r2SCAN+rVV10 predicts that a film of V2MoO8(010) on Cu2ZnSnS4(001), lattice match 2 has an ideal work of separation of 0.628 J/m² and a shortest film–substrate distance of 1.91 Å.
r2SCAN+rVV10 gives a film of HoRh(110) on HfGeTe4(010) a shortest film–substrate distance of 2.56 Å and an interfacial dipole of -0.543 eV.
DFT-r2SCAN gives the V3Si/GaAs(100) metal-semiconductor junction a specific interfacial energy of 0.602 J/m².
HSE06+SOC predicts that the interface of InP with InAs0.75P0.25 on InP(001) has a conduction band offset (second layer relative to the first layer) of -0.353 eV, a valence band offset (first layer relative to the second layer) of -0.461 eV, a calculated band gap of the first layer of 1.38 eV and a calculated band gap of the second layer of 0.570 eV.
r2SCAN+rVV10 with HSE06 band edges gives monolayer MoTe2 supported on NiAl(110) (remark: this method failed a lab check: a barrier's change between two contacts, against spectra) a barrier height Φ_Bn of 0.560 eV and a barrier height Φ_Bp of 0.815 eV.
r2SCAN+rVV10 gives a film of TiN(100) on ZrSiO4(110) a shortest film–substrate distance of 2.14 Å and an interfacial dipole of -1.16 eV.
DFT-r2SCAN predicts that half-Heusler VFeSb has a shear modulus G of 44 GPa and a Young's modulus E of 108 GPa.
r2SCAN+rVV10 with HSE06 band edges predicts that the rhombohedral Ga2O3(01-12)/YScO3(110) heterointerface has a valence band offset (film relative to the substrate) of -0.942 eV and a conduction band offset (film relative to the substrate) of -2.61 eV.
r2SCAN+rVV10 with HSE06 band edges predicts that monolayer SnS stacked on monolayer Bi2Se3 (remark: unreliable, as it has next to no gap; this method failed a lab check: barrier for holes) has a valence band offset (bottom layer relative to the top layer) of -0.986 eV.
r2SCAN+rVV10 with HSE06 band edges predicts that the Pt(111)/SrZnO2(001) contact (remark: this method failed a lab check: a barrier's change between two metals on one substrate) has a barrier height Φ_Bn of 1.30 eV and a barrier height Φ_Bp of 2.55 eV.
r2SCAN+rVV10 gives a film of LaRhO3(001) on SnO2(100) an ideal work of separation of 2.77 J/m², a shortest film–substrate distance of 1.98 Å and an interfacial dipole of -2.31 eV.
r2SCAN+rVV10 with HSE06 band edges gives F-43m TiPtGe(110) on I-42d CdSiAs2(101) a valence band offset (film relative to the substrate) of 0.370 eV and a conduction band offset (film relative to the substrate) of 0.420 eV.
r2SCAN+rVV10 predicts that a film of YB12(111) on YRh2(111) has an ideal work of separation of 5.68 J/m², a shortest film–substrate distance of 2.34 Å and a junction contact potential of 2.26 eV.
r2SCAN+rVV10 with HSE06 band edges gives the MgF2(101)/PdF4(010) heterointerface a valence band offset (film relative to the substrate) of -0.990 eV and a conduction band offset (film relative to the substrate) of 5.69 eV.
r2SCAN+rVV10 with HSE06 band edges predicts that I-42d MgGeAs2(100) on P63/mmc Sc2O2S(0001) has a valence band offset (film relative to the substrate) of 1.62 eV and a conduction band offset (film relative to the substrate) of -0.114 eV.
r2SCAN+rVV10 with HSE06 band edges predicts that the InGaZnO4(11-20)/RuAs2(010) heterointerface has a valence band offset (film relative to the substrate) of -1.83 eV and a conduction band offset (film relative to the substrate) of 0.162 eV.